DFT results

gaseous Ti(SiH3)(OMe)3⁺, doublet, rearranged, cation of: trimethoxo(silyl)titanium
functional: ωB97X-D3(BJ)
Ti-Si distance: 3.335 Å
shortest Ti-O distance: 1.755 Å